Relaxed structures from a DFT study of an O vacancy in amorphous In-Ga-Zn oxide (In:Ga:Zn = 1:3:2)

They can include metastable forms and reference structures, such as a clean host or a free molecule. Learned potentials proposed many of the starting structures, and made any amorphous part.

A periodic cell (Ga36In12O95Zn24, charge +2), relaxed in r2SCAN:
167
Lattice="12.808 0 0 0 12.808 0 0 0 12.808" pbc="T T T"
O 1.478 9.71 0.007
Zn 3.11 10.631 0.042
O 0.401 2.824 0.188
Ga 1.792 7.914 0.168
Ga 4.652 4.973 0.323
O 7.65 12.529 0.462
O 10.454 1.65 0.611
O 10.164 7.851 0.714
Ga 8.057 10.801 0.844
In 1.559 1.01 0.889
O 10.036 4.55 0.889
O 4.613 9.616 0.861
O 7.649 2.298 1.104
O 5.026 0.331 1.229
O 4.974 6.559 1.223
O 5.325 3.665 1.423
O 12.049 10.69 1.46
O 2.549 11.988 1.468
O 7.802 6.923 1.578
In 10.872 12.477 1.555
Ga 6.768 0.753 1.679
Zn 9.587 6.208 1.79
Ga 10.11 2.956 1.879
Ga 0.456 3.613 1.94
O 2.341 7.72 1.925
O 2.079 2.669 2.114
O 9.424 10.933 2.095
In 10.766 9.217 2.24
O 0.071 0.332 2.271
O 7.012 10.28 2.277
Zn 0.855 11.314 2.347
O 0.685 5.258 2.629
Ga 6.308 6.743 2.554
Ga 5.295 9.661 2.62
Ga 3.961 12.415 2.579
Zn 7.1 3.414 2.832
In 3.926 3.045 2.872
O 11.727 3.066 2.878
O 12.277 7.986 2.865
Zn 2.454 6 2.95
Ga 1.208 8.467 3.164
O 10.244 0.694 3.273
O 8.957 3.029 3.363
O 6.989 0.705 3.474
O 10.04 5.947 3.639
O 5.579 8.099 3.559
O 4.436 10.969 3.575
O 3.758 1.035 3.734
O 3.869 4.973 3.686
Ga 8.245 10.475 3.742
O 1.365 10.162 3.781
O 6.869 5.526 3.921
O 9.525 9.125 3.926
In 12.171 1.165 4.101
In 12.211 6.254 4.086
Ga 8.684 1.039 4.158
O 5.676 3.057 4.157
O 1.538 7.158 4.464
Zn 10.517 3.785 4.567
Ga 8.56 5.888 4.756
Zn 5.538 1.3 4.99
O 1.073 2.001 4.999
Ga 5.314 4.796 4.952
O 8.751 11.942 4.951
O 12.158 11.989 4.952
O 6.982 10.084 5.116
Ga 2.581 1.087 5.265
Ga 0.834 11.024 5.355
Zn 5.99 8.452 5.543
O 11.979 4.837 5.569
Ga 9.885 8.504 5.594
O 2.341 12.08 5.552
O 11.23 2.252 5.71
O 11.505 7.656 5.684
In 4.132 10.987 5.772
O 8.381 1.583 5.92
O 9.117 4.545 5.857
In 2.924 7.333 5.949
O 8.439 7.361 5.901
Zn 10.549 11.65 5.883
O 4.102 8.983 6.003
O 5.669 12.468 6.035
O 4.501 6.062 6.137
Zn 0.272 3.346 6.181
Ga 7.287 11.595 6.151
O 3.908 1.624 6.393
Zn 7.807 3.331 6.638
O 6.154 4.181 6.567
O 10.002 9.972 6.709
O 0.64 9.891 6.75
Ga 9.986 1.645 6.896
Ga 12.688 8.227 6.918
Zn 10.566 4.919 7.196
O 1.877 3.821 7.288
O 1.332 7.088 7.316
O 6.467 8.185 7.417
O 10.587 0.052 7.523
Ga 4.308 0.472 7.787
Ga 8.058 7.28 7.848
O 7.694 11.393 7.933
O 4.007 11.464 7.941
In 5.027 5.152 7.968
O 9.385 2.963 8.06
Zn 0.908 5.292 8.084
O 12.082 4.157 8.193
O 9.669 6.332 8.197
Ga 9.146 10.337 8.298
O 12.002 8.537 8.605
O 5.783 1.122 8.668
Ga 2.489 2.834 8.666
Zn 0.397 10.237 8.756
O 2.869 1.056 8.908
Ga 5.442 7.907 8.915
O 3.976 6.734 9.016
O 8.9 8.644 9.014
O 6.683 6.377 9.088
Zn 2.062 7.696 9.141
O 4.113 3.685 9.208
Ga 10.517 7.628 9.228
Ga 11.226 12.693 9.247
O 2.103 9.532 9.348
O 0.14 12.027 9.365
Zn 6.981 12.522 9.4
O 7.02 3.712 9.453
Ga 3.643 10.521 9.489
Ga 8.554 2.6 9.63
O 10.104 11.205 9.631
Ga 5.527 2.59 9.74
Ga 12.142 3.171 9.718
O 5.061 9.402 9.815
O 1.412 5.988 9.871
O 8.426 0.839 10.082
O 1.166 2.792 10.066
O 11.353 1.531 10.155
In 1.666 0.263 10.459
Ga 7.159 5.32 10.535
Zn 3.192 5.915 10.746
O 11.029 6.909 10.803
Zn 12.713 5.813 11.033
O 3.25 11.588 11.033
O 6.115 11.758 10.958
O 11.551 4.247 11.109
Zn 6.435 9.922 11.184
O 5.735 1.942 11.419
O 8.869 3.125 11.383
Ga 9.978 10.643 11.387
O 8.611 5.926 11.451
O 11.51 9.662 11.576
Zn 2.033 3.199 11.849
O 5.912 4.831 11.768
O 6.384 8.097 11.829
In 4.717 0.216 11.881
Ga 9.887 4.616 11.858
O 3.286 7.556 11.909
O 2.838 1.351 11.991
In 8.846 1.031 12.13
Zn 11.911 1.602 12.095
O 8.425 9.863 12.096
Ga 11.486 7.954 12.238
O 0.368 12.795 12.155
O 3.071 4.727 12.26
O 10.252 12.197 12.29
Zn 0.006 10.868 12.385
O 0.252 7.045 12.537
Zn 6.601 3.187 12.604
Zn 8.13 7.579 12.574
Ga 4.842 7.975 12.796

A periodic cell (Ga36In12O95Zn24, charge +2), relaxed in HSE06:
167
Lattice="12.808 0 0 0 12.808 0 0 0 12.808" pbc="T T T"
Ga 4.835 7.982 0.01
O 1.475 9.715 0.014
Zn 3.102 10.634 0.057
O 0.395 2.812 0.199
Ga 1.779 7.922 0.172
Ga 4.634 4.988 0.323
O 7.673 12.533 0.471
O 10.447 1.645 0.626
O 10.166 7.86 0.728
Ga 8.071 10.806 0.846
In 1.546 1.008 0.891
O 10.047 4.547 0.891
O 4.606 9.617 0.877
O 7.603 2.299 1.098
O 5.034 0.294 1.215
O 4.981 6.559 1.23
O 5.267 3.657 1.413
O 12.041 10.693 1.473
O 2.542 12.001 1.476
O 7.805 6.9 1.591
In 10.867 12.476 1.565
Ga 6.763 0.737 1.673
Zn 9.599 6.206 1.794
Ga 10.129 2.963 1.88
Ga 0.457 3.603 1.947
O 2.316 7.713 1.925
O 2.078 2.664 2.109
O 9.432 10.926 2.093
In 10.774 9.217 2.242
O 0.061 0.335 2.268
O 7.023 10.294 2.279
Zn 0.849 11.32 2.351
O 0.67 5.248 2.638
Ga 6.311 6.742 2.564
Ga 5.309 9.676 2.623
Ga 3.96 12.417 2.574
Zn 7.101 3.359 2.842
In 3.911 3.054 2.881
O 11.733 3.057 2.882
O 12.27 7.985 2.886
Zn 2.434 5.995 2.96
Ga 1.201 8.462 3.17
O 10.255 0.673 3.288
O 8.969 3.014 3.351
O 6.997 0.736 3.464
O 5.594 8.112 3.547
O 10.041 5.944 3.646
O 4.443 10.979 3.572
O 3.756 1.039 3.721
O 3.858 4.967 3.691
Ga 8.258 10.471 3.741
O 1.35 10.156 3.777
O 6.863 5.545 3.944
O 9.549 9.139 3.929
In 12.172 1.16 4.101
In 12.207 6.253 4.09
Ga 8.693 1.037 4.154
O 5.664 3.063 4.156
O 1.545 7.16 4.466
Zn 10.521 3.78 4.572
Ga 8.564 5.891 4.762
O 8.746 11.943 4.943
Zn 5.528 1.289 4.983
O 1.075 1.982 4.988
Ga 5.311 4.797 4.954
O 12.172 11.996 4.958
O 7.009 10.073 5.119
Ga 2.58 1.072 5.253
Ga 0.838 11.022 5.35
Zn 5.992 8.464 5.539
O 2.348 12.068 5.541
O 11.987 4.839 5.563
Ga 9.9 8.511 5.593
O 11.24 2.25 5.709
O 11.514 7.659 5.688
In 4.135 10.992 5.772
O 8.396 1.592 5.907
O 9.123 4.548 5.856
In 2.93 7.342 5.937
O 8.464 7.366 5.902
Zn 10.553 11.662 5.877
O 4.099 8.991 5.976
O 5.677 12.444 6.012
O 4.46 6.033 6.141
Ga 7.293 11.587 6.145
Zn 0.279 3.339 6.165
O 3.903 1.593 6.384
Zn 7.812 3.338 6.64
O 6.158 4.2 6.57
O 0.643 9.892 6.741
O 10.015 9.982 6.703
Ga 9.99 1.653 6.891
Ga 12.699 8.23 6.915
Zn 10.576 4.93 7.193
O 1.863 3.805 7.293
O 1.346 7.096 7.301
O 6.456 8.13 7.406
O 10.6 0.066 7.519
Ga 4.281 0.472 7.799
Ga 8.066 7.281 7.842
O 7.707 11.397 7.924
O 4.005 11.466 7.939
In 5.022 5.159 7.962
O 9.37 2.944 8.062
Zn 0.914 5.293 8.08
O 12.078 4.171 8.208
O 9.675 6.346 8.191
Ga 9.164 10.354 8.289
O 12.01 8.539 8.594
O 5.768 1.114 8.657
Ga 2.481 2.839 8.677
Zn 0.429 10.244 8.74
O 2.85 1.06 8.916
Ga 5.458 7.888 8.926
O 3.989 6.73 9.025
O 8.907 8.658 8.986
O 6.692 6.367 9.105
Zn 2.078 7.699 9.115
O 4.122 3.678 9.173
Ga 10.519 7.645 9.213
Ga 11.253 12.702 9.233
O 2.129 9.534 9.336
O 0.159 12.033 9.357
Zn 6.972 12.523 9.398
O 7.027 3.691 9.477
Ga 3.665 10.517 9.489
Ga 8.562 2.584 9.639
O 10.117 11.223 9.625
Ga 5.525 2.583 9.719
Ga 12.151 3.187 9.729
O 5.09 9.402 9.793
O 1.407 6.009 9.863
O 8.403 0.837 10.11
O 11.38 1.534 10.145
O 1.173 2.824 10.072
In 1.674 0.246 10.469
Ga 7.154 5.296 10.543
Zn 3.17 5.933 10.757
O 11.012 6.941 10.794
Zn 12.699 5.851 11.019
O 3.254 11.582 11.031
O 6.093 11.762 10.955
O 11.558 4.271 11.108
Zn 6.45 9.927 11.179
O 5.681 1.941 11.399
O 8.917 3.1 11.376
Ga 9.975 10.673 11.383
O 8.606 5.895 11.46
O 11.489 9.677 11.587
O 5.905 4.838 11.78
In 4.706 0.211 11.875
Zn 2.031 3.189 11.863
Ga 9.893 4.6 11.864
O 3.283 7.561 11.931
O 6.376 8.112 11.86
O 2.824 1.332 11.999
In 8.849 1.037 12.142
Zn 11.906 1.579 12.1
O 8.42 9.903 12.082
Ga 11.463 7.969 12.234
O 0.375 12.789 12.152
O 3.064 4.73 12.256
O 10.261 12.214 12.299
Zn 12.803 10.863 12.399
O 0.235 7.074 12.528
Zn 6.508 3.16 12.621
Zn 8.098 7.527 12.582
